Calculated properties

Crystal, System, Functional, Remark, Mean Cl-Ge ICOHP for added Cl bonded to 1 Ge [eV], Average Cl–Ge ICOBI of added Cl atoms coordinated to 1 Ge
monolayer H-terminated Ge(111) (one H per top Ge atom) after adsorbing 3.2 HCl molecules per nm², 1.25 nm² surface cell, r2SCAN+rVV10, "a rebuilt layer, which a real surface needn't reach; from a provisional projection", -5.87, 0.84